DFT (r2SCAN) gives a Zn atom (bonded to 6 O at 1.98 to 2.34 Å) in a-InGaZnO (In:Ga:Zn = 3:1:2) (no defects, quench #5) (remark: such values missed their lab check; a learned potential made the glass) a ⁶⁷Zn quadrupole coupling constant (C_Q) of 14.7 MHz and an asymmetry parameter of the nuclear quadrupole interaction of 0.79. LAK on r2SCAN geometries predicts that a Zn atom (bonded to 4 O; 2.40 Å from the defect) at interstitial H (charge -1; as a hydroxyl; nearest metals Zn at 2.4 Å, Zn at 2.4 Å, Zn at 2.5 Å, In at 2.7 Å and Ga at 2.8 Å) in amorphous InGaZnO4 (remark: such values missed their lab check; a learned potential made the glass; metals trap two of the electrons, and in HSE06 such forms are almost never as stable as charge +1; includes a lasting rearrangement of the glass) has a ⁶⁷Zn quadrupole coupling constant (C_Q) of -28.9 MHz. DFT (r2SCAN) predicts that a Zn atom (bonded to 5 O at 1.97 to 2.28 Å) in a-InGaZnO (In:Ga:Zn = 1:2:1) (no defects, quench #2) (remark: such values missed their lab check; a learned potential made the glass) has a ⁶⁷Zn quadrupole coupling constant (C_Q) of 22.5 MHz and an asymmetry parameter of the nuclear quadrupole interaction of 0.87. HSE06 on r2SCAN geometries gives a Zn atom (bonded to 5 O; 2.47 Å from the defect) at an O vacancy holding two H (charge +2; as one H on metal and a hydroxyl; the missing O was bonded to 2 In and 1 Ga; nearest metals Ga at 1.7 Å, In at 2.1 Å, Zn at 3.2 Å, In at 3.3 Å and Zn at 3.4 Å) in a-InGaZnO (In:Ga:Zn = 5:1:6) (remark: such values missed their lab check; a learned potential made the glass) a ⁶⁷Zn quadrupole coupling constant (C_Q) of -22.6 MHz.